We ran r2SCAN+DMFT at 600 K with a fixed double counting on cubic Be2Fe6H (Fm-3m) (double counting: fixed, kelvin: 600) and found that its relative DMFT spectral weight of the magnetic ions at the poorer gap edge (taken as 0 for no gap or a gap set by a wide band) is 0.00 %.